Computed values

CdZnNbVO7 [#1]
functional: DFT-PBE
remark: doubtful: the cell and its end members may not have kept one structure
energy of mixing from CdZnV2O7 and CdZnNb2O7 in the C2 structure: -11.18 meV/atom